Calculated properties

missing O atom with 2 H atoms added, near the boundary of amorphous Al2O3 on amorphous SiO2, z = 1.2 Å into amorphous Al2O3, with z = 0 at interface 1 | DFT (r2SCAN) (remark: one site in one model; a metastable level in HSE06; the defect moves or rebonds away from this site; a nearby site is lower; a lower state of another sort isn't counted; the same calculation in HSE06 missed its lab check) | transition level above valence band of amorphous Al2O3 (+1/0): 0.82 eV